DFT results

| Crystal | System | Method | Remark | Binding energy Eb of the hafnium 4f7/2 level with respect to the vacuum level of the surface without adsorbates (calibrated to one measured line) [eV] |
|---|---|---|---|---|
| hydroxylated (-111) surface of monoclinic HfO2 with 2.3 terminal and 2.3 bridging OH groups per nm² | surface Hf atom (bonded to 6 O, and to N of the adsorbate; 1.8 Å below the adsorbate-free surface's top heavy atom) beside the adsorbed product of the step O-Hf(NEtMe)3* → O-HfH(NEtMe)2* + MeN=CHMe (earlier: Hf(NEtMe)4 binds at O-H and loses NEtMe as HNEtMe), coverage 0.76 per nm² | PBEsol ΔSCF on r2SCAN+rVV10 geometries | its lab check passed, but had no case like this; its calibration, in a metal, may not carry over; the product may have lower forms; less sure for a transition metal in a compound | 20.98 |
| surface of dried amorphous SiO2, with exposed Si atoms under strain and 1.4 free OH per square nanometre | Hf atom (bonded to 4 I, and to O of the surface) of intact adsorbed HfI4, coverage 0.69 per nm² | HSE06 ΔSCF on r2SCAN+rVV10 geometries | its lab check passed, but had no case like this; one small patch, and a learned potential made the glass; the surface is metastable, as it has a lower form; its calibration, in a metal, may not carry over; at best metastable, as a reacted form is lower; less sure for a transition metal in a compound | 22.84 |